When NbRhSb (space group F-43m) is calculated with the relaxation of a second structure type (r2SCAN), the Eg (DFT, ZrBeSi-type) is 0.00 eV.